formula	space group	system	method	volume [Å³/atom]
Rb₂CuAuCl₂Br₄	I4/mmm	at a pressure of 1 GPa	r2SCAN	29
MnRh₂In	P4/mmm	-1% isotropic strain within the (001) plane	PBEsol	15